First-principles data

Crystal & Case & Method & Remark & Al(attacked)–O(leaving) distance [Å] & r(Al_attacked–N_molecule) [Å] & Distance d(N–H) between the molecule's N and the H being transferred [Å] & d(O_leaving–H_transferred) [Å] \\
\hline
a-HfAl$_2$O$_5$ & reaction Al-O + NH3 → Al-NH2 + H-O of one molecule with one Al-O bond, transition state for attack at the Al of one AlO5 unit, on a typical 1.85 Å bond whose leaving O is shared by 3 Al at 100° and 131° to it & r2SCAN+rVV10 & a learned potential made the glass; other bonds change too & 2.26 & 2.27 & 1.84 & 0.97 \\